Mg2PI in R3m was studied in PBE+D3(BJ), where its minimum optical phonon frequency ω$_{min}$ at the Γ point (imaginary modes negative) equals 49.50 1/cm. AlGaPSb in Pmm2, no. 25 was studied in DFT (PBE), where its minimum optical phonon frequency ω$_{min}$ at the Γ point (imaginary modes negative) equals 75.87 1/cm. AlInCu$_{2}$O$_{4}$ in P$\bar{3}$m1, no. 164 was studied in DFT (PBEsol), where its minimum optical phonon frequency ω$_{min}$ at the Γ point (imaginary modes negative) equals 50.88 1/cm. Within MACE-MPA-0 (machine-learned potential), Zn$_{2}$CdS$_{2}$Te in Imm2, no. 44 is found to have a minimum optical phonon frequency ω$_{min}$ at the Γ point (imaginary modes negative) of 39.05 1/cm. Within DFT (PBEsol), In$_{2}$BSb$_{3}$ in I$\bar{4}$m2, no. 119 is found to have a minimum optical phonon frequency ω$_{min}$ at the Γ point (imaginary modes negative) of 30.78 1/cm. Within GFN1-xTB (tight binding), hcp palladium is found to have a minimum optical phonon frequency ω$_{min}$ at the Γ point (imaginary modes negative) of 60.39 1/cm. Within DFT-LDA, Ir$_{2}$Si in P6$_{3}$/mmc, no. 194 (at 5 GPa) is found to have a minimum optical phonon frequency ω$_{min}$ at the Γ point (imaginary modes negative) of -138.2 1/cm. SnSi4C5 in P3m1 (-1.2% biaxial strain in the (0001) plane) was studied in GFN1-xTB (tight binding), where its minimum optical phonon frequency ω$_{min}$ at the Γ point (imaginary modes negative) equals 88.54 1/cm. GaP in R-3m (-1.5% biaxial strain in the (0001) plane) was studied in DFT (PBEsol), where its minimum optical phonon frequency ω$_{min}$ at the Γ point (imaginary modes negative) equals 75.11 1/cm. Within DFT-LDA, niobium phosphide in I4$_{1}$md, no. 109 (-4.5% biaxial strain in the (100) plane) is found to have a minimum optical phonon frequency ω$_{min}$ at the Γ point (imaginary modes negative) of 195.8 1/cm. CrMoS$_{4}$ in P$\bar{6}$m2, no. 187 (+2.4% biaxial strain in the (0001) plane) was studied in r2SCAN+rVV10, where its minimum optical phonon frequency ω$_{min}$ at the Γ point (imaginary modes negative) equals 32.05 1/cm. ordered BaCl$_{0.4}$Br$_{1.6}$ in P4/n, no. 85 was studied in DFT (PBEsol), where its minimum optical phonon frequency ω$_{min}$ at the Γ point (imaginary modes negative) equals 39.74 1/cm, its mean clamped-ion dielectric constant equals 3.532, its orientationally averaged refractive index in the long-wavelength limit equals 1.879 and its birefringence Δn (n$_{e}$ − n$_{o}$) equals -0.037.